Simulation summary

NH<sub>2</sub>O⁻-mediated Ge–Si bond scission in the SiGe model cluster Ge(SiH<sub>3</sub>)(OH)<sub>2</sub>-SiH<sub>3</sub> in water, 3 further explicit waters, etchant at 1 mol/L, associative path by LC-ωPBE-D3(BJ)/SMD//B3LYP-D4 (remark: this method missed its lab check) -> ΔG of the reactant complex vs. separated reactants (25 °C) -3.3 kJ mol⁻¹, ΔG at 25 °C from the separated reactants to the first transition state (Ge–O bond formation with hydrogen transfer) 14.4 kJ mol⁻¹, ΔG(INT1, adduct) at 25 °C relative to separated reactants 8.6 kJ mol⁻¹, relative free energy of TS2 at 25 °C (Ge-Si cleavage, separated reactants taken as zero) 89.8 kJ mol⁻¹, ΔG of the second intermediate vs. separated reactants (bond broken, new group bound to the center, 25 °C) 80.2 kJ mol⁻¹, G<sub>rel</sub> of the 3rd TS (H transfer, T = 25 °C, zero at separated reactants) 82.2 kJ mol⁻¹
attack of OH⁻, accompanied by N(CH<sub>3</sub>)<sub>4</sub>⁺, that cleaves the Si–O bond of SiF<sub>3</sub>-OSiH<sub>3</sub> (a molecular model of SiO<sub>2</sub>) in water, 3 further explicit waters, etchant at 1 mol/L, its parts already together, associative path by ωB97M-V/SMD//B3LYP-D4 (remark: this method missed its lab check) -> ΔG of the reactant complex vs. separated reactants (25 °C) 30.2 kJ mol⁻¹, ΔG(INT1, adduct) at 25 °C relative to separated reactants -84.5 kJ mol⁻¹, Gibbs free energy change ΔG on going from the separated reactants to the second TS (Si–O bond formation) at 25 °C -50.6 kJ mol⁻¹, ΔG of the second intermediate vs. separated reactants (adduct, 25 °C) -58.7 kJ mol⁻¹, Gibbs free energy of TS3 (2 H transfers) relative to the separated reactants at 25 °C -12.7 kJ mol⁻¹, Gibbs free energy change for forming the third intermediate (adduct) from the isolated reactants at 25 °C -35.7 kJ mol⁻¹
aqueous-phase reaction of HF<sub>2</sub>⁻ with the hydrogen-terminated Si9 cluster of Si(100) that cleaves the Si(OH)-Si bond under the surface dimer, 3 further explicit waters, etchant at 1 mol/L, associative path by ωB97M-V/SMD//B3LYP-D4 (remark: this method missed its lab check) -> ΔG of the reactant complex vs. separated reactants (25 °C) 23.0 kJ mol⁻¹, Gibbs energy change at 25 °C on going from the separated reactants to transition state 1 (Si-F formation accompanied by 2 H transfers) 48.0 kJ mol⁻¹, ΔG(INT1, adduct) at 25 °C relative to separated reactants 32.2 kJ mol⁻¹, ΔG(TS2, Si–Si cleavage) vs. separated reactants at 25 °C 55.6 kJ mol⁻¹, ΔG of the second intermediate vs. separated reactants (bond broken, new group bound to the center, 25 °C) 48.7 kJ mol⁻¹, Gibbs free energy of TS3 (3 H transfers) relative to the separated reactants at 25 °C 56.8 kJ mol⁻¹
Si(SiH<sub>3</sub>)F<sub>2</sub>-SiH<sub>3</sub> + 2 HF (aqueous Si–Si cleavage, Si cluster model), 3 further explicit waters, etchant at 1 mol/L, its parts already together, associative path by ωB97M-V/SMD//B3LYP-D4 (remark: this method missed its lab check) -> ΔG of the reactant complex vs. separated reactants (25 °C) 25.2 kJ mol⁻¹, Gibbs energy of activation Δ‡G for TS1 measured from the isolated reactants (formation of the Si-F bond, 25 °C) 27.3 kJ mol⁻¹, ΔG of the adduct intermediate with respect to the separate reactants at 25 °C 24.4 kJ mol⁻¹, Gibbs free energy change from the separate reactants to transition state 2 (Si–Si bond rupture with 3 H transfers) at 25 °C 89.6 kJ mol⁻¹, G<sub>rel</sub> of the product complex (25 °C, reference: infinitely separated reactants) -120.4 kJ mol⁻¹
combined attack of HF and H<sub>3</sub>O⁺ on a Sc(OH)<sub>2</sub>(H<sub>2</sub>O)-NHSc(OH)<sub>2</sub>(H<sub>2</sub>O) cluster representing ScN with Sc–N bond rupture in aqueous medium, 3 further explicit waters, etchant at 1 mol/L, its parts already together, a path on which the metal first binds the new group by ωB97M-V/C-PCM//B3LYP-D4 (remark: this method missed its lab check; includes the metal's uptake of water; the metal may hold too few waters; forms with a further bridge, which can be much lower, were left out) -> ΔG of the reactant complex vs. separated reactants (25 °C) -182.6 kJ mol⁻¹, Gibbs energy of activation Δ‡G for TS1 measured from the isolated reactants (formation of the Sc-F bond, 25 °C) -132.1 kJ mol⁻¹, ΔG(separated reactants → intermediate) at 25 °C, with the bond still intact and a new ligand other than water on the metal -216.8 kJ mol⁻¹, G<sub>rel</sub> of the product complex (25 °C, reference: infinitely separated reactants) -234.4 kJ mol⁻¹
the aqueous cleavage of the B-O bond of B(OH)2-OSi(OH)3 (a cluster model of borosilicate glass) by water (helped by NH3), 3 further explicit waters, etchant at 1 mol/L, associative path by ωB97M-V/C-PCM//B3LYP-D4 (remark: this method missed its lab check) -> ΔG of the reactant complex vs. separated reactants (25 °C) 13.1 kJ mol⁻¹, ΔG at 25 °C from the separated reactants to the first transition state (B–O bond formation with hydrogen transfer) 39.3 kJ mol⁻¹, ΔG of the adduct intermediate with respect to the separate reactants at 25 °C 5.8 kJ mol⁻¹, relative free energy of TS2 at 25 °C (B-O cleavage, separated reactants taken as zero) 46.5 kJ mol⁻¹, G<sub>rel</sub> of the product complex (25 °C, reference: infinitely separated reactants) 21.3 kJ mol⁻¹
the aqueous cleavage of the Si-O bond of Si(CH3)3-OSiH3 (a cluster model of a low-k organosilicate) by OH⁻, 3 further explicit waters, etchant at 1 mol/L, associative path by LC-ωPBE-D3(BJ)/SMD//B3LYP-D4 (remark: this method missed its lab check) -> ΔG of the reactant complex vs. separated reactants (25 °C) 38.3 kJ mol⁻¹, Gibbs energy of activation Δ‡G for TS1 measured from the isolated reactants (formation of the Si-O bond, 25 °C) 80.1 kJ mol⁻¹, ΔG of the adduct intermediate with respect to the separate reactants at 25 °C 74.3 kJ mol⁻¹, relative free energy of TS2 at 25 °C (Si-O cleavage, separated reactants taken as zero) 77.5 kJ mol⁻¹, G<sub>rel</sub> of the product complex (25 °C, reference: infinitely separated reactants) 7.1 kJ mol⁻¹
the aqueous cleavage of the Sc-O bond of ScF2(H2O)-OSc(OH)2(H2O) (a cluster model of Sc2O3) by water, 3 further explicit waters, in pure water, hydrolysis by r2SCAN-D4/SMD//B3LYP-D4 (remark: this method missed its lab check; includes the metal's uptake of water; the metal may hold too few waters; forms with a further bridge, which can be much lower, were left out) -> ΔG of the reactant complex vs. separated reactants (25 °C) -80.9 kJ mol⁻¹, Gibbs energy of the activated complex for scandium–oxygen bond rupture minus that of the isolated reactants at 25 °C -31.5 kJ mol⁻¹, G<sub>rel</sub> of the product complex (25 °C, reference: infinitely separated reactants) -49.3 kJ mol⁻¹